Computed values

Lu5Pb3(10-10) surface (P6_3/mcm, no. 193) was studied in DFT (r2SCAN), where its work function Φ equals 4.3 eV.
The (105) surface of Y5Sb4Se (Immm) was studied in r2SCAN+rVV10, where its work function Φ equals 3.6 eV.
Within DFT (r2SCAN), CaTi2N3(001) surface (Immm, no. 71) is found to have a work function Φ of 2.0 eV.
Zr3SnN(110) surface (Pm-3m, no. 221) was studied in DFT (r2SCAN), where its work function Φ equals 3.2 eV.
ScZrSb(001) surface (I4/mmm, no. 139) was studied in DFT (r2SCAN), where its work function Φ equals 2.8 eV.
The (010) surface of YPd2Cu2Ag (Imm2) was studied in DFT (r2SCAN), where its work function Φ equals 3.9 eV.
Ta3Cu2(112) surface (I4/mmm, no. 139) was studied in r2SCAN+rVV10, where its work function Φ equals 4.4 eV.
HoIn(110) surface (Pm-3m, no. 221) was studied in DFT (r2SCAN), where its work function Φ equals 3.7 eV.
The (10-10) surface of LaPd3Pt2 (P6/mmm) was studied in DFT (r2SCAN), where its work function Φ equals 3.0 eV.
ScIn2Se4(0001) surface (R-3m, no. 166) was studied in r2SCAN+rVV10, where its work function Φ equals 4.0 eV.
TiP-type ZrAs(10-10) surface was studied in r2SCAN+rVV10, where its work function Φ equals 4.1 eV.
Within DFT (PBEsol), Cu2ZrTe3(10-1) surface (C2/m, no. 12) is found to have a work function Φ of 4.3 eV.